{"formula": "Co", "sg": "Fm-3m, #225", "case": "interstitial B diffusion, FM order, B2H6/H2 atmosphere with 1 bar of each gas, extrapolated from the dilute limit with compound formation suppressed", "xc": "r²SCAN + harmonic transition-state theory on rescaled RPBE geometries and vibrations", "remark": "the same calculation in RPBE missed its lab check on diffusivities; this functional tends to overestimate metals' moments; beyond the dilute limit, so only a formal value", "log10 of the permeability in atoms/(m s) (800 °C)": 16.5}